Q: What does PBEsol give for Ca2Ge3O8 in C2/m?
A: The elastic Debye temperature is 533.6 K.

Task: estimate the r2SCAN result for a neutral nickel antisite on the boron site (3-fold site) in tetragonal B<sub>4</sub>CeNi in I4/mmm (24-atom cell, from the pure elements).
Answer: formation energy 1.69 eV

Q: What does PBEsol give for a neutral vacant lanthanum site (10-fold site) in monoclinic B<sub>2</sub>La<sub>4</sub>N<sub>5</sub> in C2/m (33-atom cell)?
A: The density of states within about 0.4 eV of the Fermi level is 0.154 states/eV per atom.

Task: estimate the r2SCAN+rVV10 result for a copper dopant on a nickel site in orthorhombic BiNiTe in Pmn2<sub>1</sub> (1 in 8).
Answer: substitution energy 0.46 eV

Task: estimate the AM05 result for a neutral magnesium antisite on the calcium site in cubic CaLaMg<sub>2</sub> in Fm-3m (32-atom cell).
Answer: density of states within about 0.4 eV of the Fermi level 0.899 states/eV per atom

Task: estimate the SOGGA result for a neutral P vacancy in BeGePAs in I212121 (64-atom cell, from the pure elements) (remark: doubtful: it includes the strain energy of another functional's geometry).
Answer: formation energy 2.75 eV

Q: What does LDA give for Te substituting for S in alpha-YSF in P4/nmm (1 in 8) (remark: doubtful: it includes the strain energy of another functional's geometry)?
A: The substitution energy is 2.58 eV.

Task: estimate the PBEsol result for Na4Lu4SeS7 in R3m.
Answer: hole mass (harmonic mean over directions) 0.460 m_e and energy of mixing from NaLuSe2 and NaLuS2 in the R-3m structure 3.503 meV/atom